1. (2×2) reconstruction of clean GaAs(111)B, reaction P2(g) → P2* (adsorption of a growth species), cell cross-section 1.66 nm² parallel to the surface: RPBE//r²SCAN+rVV10 (remark: not checked against measurements; a bond of the slab itself opens) adsorption energy (negative if bound) -0.09 eV